* the reaction HCHO* → HCO* + H* on Si-terminated tetragonal MoSi2(112): rev-vdW-DF2 (remark: this method missed its lab check) activation barrier relative to the adsorbed reactant 1.14 eV, transition-state energy relative to the gas-phase reactant -0.65 eV
* the gas-phase reaction ZnMe(NEtMe) → ZnMe(NHMe) + C2H4: ωB97M-V//PBE0-D3(BJ) (remark: not checked against measurements) 298 K reaction enthalpy 81.8 kJ/mol, Gibbs free energy of reaction at 298 K and 1 bar 31 kJ/mol, Gibbs free energy of reaction at 500 K and 1 bar -5 kJ/mol, Gibbs free energy of reaction at 700 K and 1 bar -39 kJ/mol